crystal & symmetry & method & elastic Debye temperature [K] \\
\hline
monoclinic LiGaSTe & Cc & DFT (r2SCAN) & 246.6 \\
tetragonal Mo2RhNi & P4/mmm & DFT-PBEsol & 490.9 \\
orthorhombic Cd2YPt & Cmcm & DFT-PBEsol & 219.3 \\
Mg2LaTaO6 & R3 & DFT (r2SCAN) & 471.0 \\